DFT results

We ran r2SCAN on trigonal InPd$_2$S$_3$ in P$\bar{3}$m1 and found that its unscreened free-carrier plasma energy ħω_p is 2.72 eV, its lowest unscreened intraband plasma energy over electric-field directions is 2.02 eV, its lowest plasmon energy ħω_pl is 17.71 eV, its opaque-surface solar absorptance α$_{sol}$ is 50 %, its visible transmittance T$_{vis}$ at a film thickness of 10 nm is 31 % and its energy width ΔE of the hyperbolic window is 0.00 eV. We ran r2SCAN on rhombohedral ZnRhNi$_2$Sc$_4$ in R$\bar{3}$m and found that its unscreened free-carrier plasma energy ħω_p is 4.71 eV, its lowest plasmon energy ħω_pl is 13.38 eV, its −Re(ε)/Im(ε) at a wavelength of 633 nm is 0.14, its opaque-surface solar absorptance α$_{sol}$ is 42 %, its visible transmittance T$_{vis}$ at a film thickness of 10 nm is 43 % and its energy width ΔE of the hyperbolic window is 0.00 eV.